First-principles data

the gas-phase dissociative electron attachment e⁻ + MoCpMe(CO)3 → MoCp(CO)3⁻ + CH3 by ωB97M-V//ωB97X-D3(BJ) (remark: not checked against measurements) -> thermochemical threshold at 0 K -0.39 eV
gas-phase ion-pair dissociation e⁻ + Si2H5 → SiH3SiH⁺ + H⁻ + e⁻ by ωB97M-V//ωB97X-D3(BJ) (remark: not checked against measurements) -> thermochemical threshold at 0 K 10.39 eV
the gas-phase dissociative ionization e⁻ + WF4Cl → WF3Cl + F⁺ + 2 e⁻ by r²SCAN-D4//ωB97X-D3(BJ) (remark: not checked against measurements; a ground state's spin is unsure) -> thermochemical threshold at 0 K 22.56 eV
the gas-phase dissociative electron attachment e⁻ + SnF(NH2)2 → Sn(NH2)2⁻ + F by CCSD(T)//ωB97X-D3(BJ) (remark: not checked against measurements) -> thermochemical threshold at 0 K 3.01 eV
the gas-phase dissociative electron attachment e⁻ + Sn(OtBu)2 → Sn(OtBu) + OtBu⁻ by ωB97M-V//ωB97X-D3(BJ) (remark: not checked against measurements) -> thermochemical threshold at 0 K 1.79 eV
gas-phase ion-pair formation e⁻ + PdH(acac) → PdH⁺ + acac⁻ + e⁻, acac: acetylacetonato by r²SCAN-D4//ωB97X-D3(BJ) (remark: not checked against measurements) -> thermochemical threshold at 0 K 8.92 eV
gas-phase dissociative ionization e⁻ + WCl5(SMe) → WCl4(SMe) + Cl⁺ + 2 e⁻ by B2GP-PLYP-D3(BJ)//ωB97X-D3(BJ) (remark: not checked against measurements) -> thermochemical threshold at 0 K 14.98 eV
gas-phase dissociative electron attachment e⁻ + SiCl(NMe2)3 → SiCl(NMe2)2⁻ + NMe2 by PBE0-D3(BJ)//ωB97X-D3(BJ) (remark: not checked against measurements) -> thermochemical threshold at 0 K 2.49 eV
the gas-phase dissociative electron attachment e⁻ + ZnMe(OPh) → Zn(OPh)⁻ + CH3 by B2GP-PLYP-D3(BJ)//ωB97X-D3(BJ) (remark: not checked against measurements) -> thermochemical threshold at 0 K 0.93 eV
the gas-phase ion-pair formation e⁻ + TaHCl → TaCl⁺ + H⁻ + e⁻ by CCSD(T)//ωB97X-D3(BJ) (remark: not checked against measurements; a ground state's spin is unsure) -> thermochemical threshold at 0 K 9.61 eV
the gas-phase dissociative electron attachment e⁻ + HfCl(OMe)3 → Hf(OMe)3⁻ + Cl by r²SCAN-D4//ωB97X-D3(BJ) (remark: not checked against measurements) -> thermochemical threshold at 0 K 5.16 eV
the gas-phase dissociative electron attachment e⁻ + NEt3 → CH3CHN(CH2CH3)2 + H⁻, parent molecule: triethylamine by r²SCAN-D4//ωB97X-D3(BJ) (remark: not checked against measurements) -> thermochemical threshold at 0 K 2.89 eV
the gas-phase ion-pair formation e⁻ + Si2H6 → SiH3⁺ + SiH3⁻ + e⁻ by r²SCAN-D4//ωB97X-D3(BJ) (remark: not checked against measurements) -> thermochemical threshold at 0 K 10.08 eV
gas-phase ion-pair dissociation e⁻ + MoOCl3 → MoOCl2⁺ + Cl⁻ + e⁻ by CCSD(T)//ωB97X-D3(BJ) (remark: not checked against measurements; some of this molecule's thresholds have a large triples correction) -> thermochemical threshold at 0 K 8.96 eV
gas-phase dissociative electron attachment e⁻ + SeHMe → SeH + CH3⁻ by ωB97M-V//ωB97X-D3(BJ) (remark: not checked against measurements) -> thermochemical threshold at 0 K 2.57 eV
dissociative electron ionisation of isolated Pt(O2CH)2 (products: Pt(O2CH), rearranged O2CH⁺, 2 e⁻) by r²SCAN-D4//ωB97X-D3(BJ) (remark: not checked against measurements) -> thermochemical threshold at 0 K 12.48 eV
the gas-phase dissociative electron attachment e⁻ + TaCl4(OtBu) → TaCl3(OtBu)⁻ + Cl by r²SCAN-D4//ωB97X-D3(BJ) (remark: not checked against measurements) -> thermochemical threshold at 0 K 2.68 eV
gas-phase ion-pair formation e⁻ + SnH(vinyl) → SnH⁺ + C2H3⁻ + e⁻ by B2GP-PLYP-D3(BJ)//ωB97X-D3(BJ) (remark: not checked against measurements) -> thermochemical threshold at 0 K 9.43 eV
the gas-phase ion-pair formation e⁻ + TiCpH → TiH⁺ + Cp⁻ + e⁻ by r²SCAN-D4//ωB97X-D3(BJ) (remark: not checked against measurements) -> thermochemical threshold at 0 K 9.32 eV
loss of F⁻ from HfF4 on gas-phase electron attachment to leave neutral HfF3 by ωB97M-V//ωB97X-D3(BJ) (remark: not checked against measurements) -> thermochemical threshold at 0 K 3.60 eV
reaction SiF2(OSiH3)(g) + e⁻ → SiF(OSiH3)⁻(g) + F(g) by ωB97M-V//ωB97X-D3(BJ) (remark: not checked against measurements) -> thermochemical threshold at 0 K 4.20 eV
reaction OsOF2(g) + e⁻ → OsF2⁻(g) + O(g) by CCSD(T)//ωB97X-D3(BJ) (remark: not checked against measurements; some of this molecule's thresholds have a large triples correction) -> thermochemical threshold at 0 K 3.18 eV
the gas-phase dissociative electron attachment e⁻ + Si(CF3)4 → Si(CF3)3 + CF3⁻ by r²SCAN-D4//ωB97X-D3(BJ) (remark: not checked against measurements) -> thermochemical threshold at 0 K 1.74 eV
reaction NbO2Br(g) + e⁻ → NbO2⁻(g) + Br(g) by CCSD(T)//ωB97X-D3(BJ) (remark: not checked against measurements; some of this molecule's thresholds have a large triples correction) -> thermochemical threshold at 0 K 2.21 eV